r2SCAN+rVV10 on rescaled rev-vdW-DF2 geometries predicts that substitutional Cu at the Si site 1.6 Å below the Ni/Si-terminated NiSi(010) surface (indexed with b < a < c) (remark: the same calculation in rev-vdW-DF2 missed its lab check on pure metals) has a ΔE<sub>sub</sub> (Cu from Cu(s), Si to Si(s)) of 1.35 eV and a ΔE<sub>seg</sub> (this site minus the equivalent site at 5.0 Å depth) of 0.04 eV. r2SCAN+rVV10 on rescaled rev-vdW-DF2 geometries gives Ag in place of one Cu atom in the top plane of the Cu(111) surface (remark: the same calculation in rev-vdW-DF2 missed its lab check on pure metals) a ΔE<sub>sub</sub> (Ag from Ag(s), Cu to Cu(s)) of -0.02 eV and a ΔE<sub>seg</sub> (this site minus the equivalent site at 4.1 Å depth) of -0.56 eV. RPBE on rescaled rev-vdW-DF2 geometries predicts that one C atom replacing one Si atom 6.1 Å under the Si-terminated (111) face of CoSi<sub>2</sub> (remark: the same calculation in rev-vdW-DF2 missed its lab check on pure metals; the thin clean slab is slightly more stable with its upper planes slid; a whole plane shifted sideways, so it may depend on the slab's size) has an E<sub>sub</sub> (C from CH<sub>4</sub>(g) − 2 H<sub>2</sub>(g), Si to Si(s)) of 4.44 eV. rev-vdW-DF2 gives As_Mo defect 1.2 Å beneath the Si-terminated hexagonal MoSi<sub>2</sub>(10-11) surface (As does not stay on-site when relaxed) (remark: this method missed its lab check on pure metals; a host atom moved far off its site; metastable, as the impurity lies lower away from the site) a ΔE for host + AsH<sub>3</sub>(g) → host with As in place of one Mo + 3/2 H<sub>2</sub>(g) + Mo(s) of 0.73 eV and a ΔE<sub>seg</sub> (this site minus the equivalent site at 4.6 Å depth) of -3.10 eV. RPBE on rescaled rev-vdW-DF2 geometries gives Si substituting for one Zr atom at a depth of 4.3 Å in Si-terminated ZrSi<sub>2</sub>(021) (axes c < a < b) (remark: the same calculation in rev-vdW-DF2 missed its lab check on pure metals) a ΔE<sub>sub</sub> (Si from Si(s), Zr to Zr(s)) of 4.53 eV. RPBE on rescaled rev-vdW-DF2 geometries predicts that a single Ti-for-Al substitution 4.9 Å under the mixed Al–Sc termination of Al<sub>3</sub>Sc(111) (remark: the same calculation in rev-vdW-DF2 missed its lab check on pure metals) has a ΔE<sub>sub</sub> (Ti from Ti(s), Al to Al(s)) of 0.80 eV. BEEF-vdW on rescaled rev-vdW-DF2 geometries predicts that Cu in place of one Ru atom 2.3 Å below the stepped Ru(10-15) surface (remark: the same calculation in rev-vdW-DF2 missed its lab check on pure metals) has a ΔE<sub>sub</sub> (Cu from Cu(s), Ru to Ru(s)) of 0.71 eV and a ΔE<sub>seg</sub> (this site minus the equivalent site at 3.9 Å depth) of -0.09 eV. RPBE on rescaled rev-vdW-DF2 geometries predicts that the Pt_W defect 2.2 Å below the W(110) surface (remark: the same calculation in rev-vdW-DF2 missed its lab check on pure metals) has a ΔE<sub>sub</sub> (Pt from Pt(s), W to W(s)) of 0.84 eV and a ΔE<sub>seg</sub> (this site minus the equivalent site at 4.4 Å depth) of -0.03 eV.